Simulation summary

4H-SiC in P63mc, Be on Si's site next to Mg on Si's site, 4H polytype, charge -1, spin 1/2, on the hexagonal site of Si and the hexagonal site of Si, about C1 symmetry
functional: PBEsol on HSE06 geometries
remark: may be spin-contaminated
total net spin on beryllium atoms: 0.00 electrons
total net spin on carbon atoms: 0.89 electrons
total net spin on magnesium atoms: 0.04 electrons
total net spin on silicon atoms: 0.06 electrons

a-In-Zn-O (cation ratio In:Zn = 2:1), Zn atom (bonded to 4 O; 3.92 Å from the defect) at an O vacancy (charge 0; the missing O was bonded to 3 In and 1 Zn; nearest metals In at 1.7 Å, In at 2.2 Å, Zn at 2.3 Å, In at 2.7 Å and Zn at 3.4 Å)
functional: HSE06 on r2SCAN geometries
remark: such values missed their lab check; a learned potential made the glass; it may ionize in a larger cell
⁶⁷Zn C_Q: 24.7 MHz

a single Au adatom on Zn(0001)
functional: transition-state theory on RPBE with r2SCAN+rVV10's prefactor
remark: the same calculation in r2SCAN+rVV10 missed its lab check on barriers
single-path hopping rate in the most favorable direction at 25 °C: 1.4e+10 s⁻¹
single-path hopping rate in the most favorable direction at 100 °C: 3.5e+10 s⁻¹

Ta_1 on Pd(100)
functional: r2SCAN+rVV10
remark: this method missed its lab check on barriers; the adatom is metastable, as it's lower once it enters or rearranges the surface; the slab's magnetism may be an artefact
adatom–substrate atom exchange barrier: 0.170 eV